* the gas-phase dissociation WOF4(OMe2) → WOF4 + Me2O: PBE0-D3(BJ)//ωB97X-D3(BJ) (remark: not checked against measurements) 0 K bond dissociation energy 0.82 eV
* gas-phase dissociation OSiMe3 → SiMe3 + O, parent molecule: trimethylsiloxyl radical: PBE0-D3(BJ)//ωB97X-D3(BJ) (remark: not checked against measurements) 0 K bond dissociation energy 4.84 eV
* gas-phase dissociation Zr(allyl)Cl3 → Zr(allyl)Cl2 + Cl: ωB97M-V//ωB97X-D3(BJ) (remark: not checked against measurements) 0 K bond dissociation energy 4.43 eV
* gas-phase dissociation TaF5(NHMe2) → TaF4(NHMe2) + F: PBE0-D3(BJ)//ωB97X-D3(BJ) (remark: not checked against measurements) 0 K bond dissociation energy 6.16 eV
* vapor-phase Re(OH)4 splitting into neutral Re(OH)3 and OH fragments: ωB97M-V//ωB97X-D3(BJ) (remark: not checked against measurements) 0 K bond dissociation energy 3.37 eV
* unimolecular decomposition of RuF2(CO)2(g) to RuF(CO)2(g) and F(g): CCSD(T)//ωB97X-D3(BJ) (remark: not checked against measurements; a ground state's spin is unsure) 0 K bond dissociation energy 3.30 eV
* gas-phase dissociation Co(tBu-dad) → Co + tBu-dad, tBu-dad: 1,4-di-tert-butyl-1,4-diazabutadiene: PBE0-D3(BJ)//ωB97X-D3(BJ) (remark: not checked against measurements; a ground state's spin is unsure) 0 K bond dissociation energy 2.10 eV
* unimolecular decomposition of HfHCl2(g) to HfHCl(g) and Cl(g): B2GP-PLYP-D3(BJ)//ωB97X-D3(BJ) (remark: not checked against measurements) 0 K bond dissociation energy 5.44 eV
* the gas-phase dissociation ZnH(OMe) → Zn(OMe) + H: B2GP-PLYP-D3(BJ)//ωB97X-D3(BJ) (remark: not checked against measurements) 0 K bond dissociation energy 3.35 eV
* gas-phase dissociation SnCl3(NHtBu) → SnCl3 + NHtBu: PBE0-D3(BJ)//ωB97X-D3(BJ) (remark: not checked against measurements) 0 K bond dissociation energy 2.73 eV
* the gas-phase dissociation Mo(dmae)2 → Mo(dmae) + dmae, dmae: 2-dimethylaminoethoxo: B2GP-PLYP-D3(BJ)//ωB97X-D3(BJ) (remark: not checked against measurements; a ground state's spin is unsure) 0 K bond dissociation energy 5.40 eV
* unimolecular decomposition of BH2(NCO)(g) to BH(NCO)(g) and H(g): B2GP-PLYP-D3(BJ)//ωB97X-D3(BJ) (remark: not checked against measurements) 0 K bond dissociation energy 4.29 eV